| Crystal | Symmetry | Case | Theory | Result |
|---|---|---|---|---|
| PtPdGeSi | P4mm, tetragonal | - | LDA | volume 15 Å³ per atom |
| R-Nb$_2$O$_5$ | - | ε = +2.4% along [001], all other strain components zero | PET-OMat-S+D3(BJ) (machine-learned potential) | energy relative to the unstrained cell 4.863 meV/atom; uniaxial stress, positive in tension 4.101 GPa |
| Ba$_2$Cu$_2$BiAs | P$\bar{6}$m2, hexagonal | ordering with P$\bar{6}$m2 symmetry, 50% of pairs unlike | PET-MAD-S 1.6 (machine-learned potential) | volume 28 Å³ per atom |
| WOs3 | Pmmn | - | MACE-MPA-0 (machine-learned potential) | shear modulus (Hill average) 211.6 GPa; Young's modulus (Hill average) 536.8 GPa; Poisson's ratio (Hill average) 0.269; longitudinal speed of sound in a polycrystal 5.616 km/s; transverse speed of sound in a polycrystal 3.159 km/s; elastic Debye temperature 426.5 K |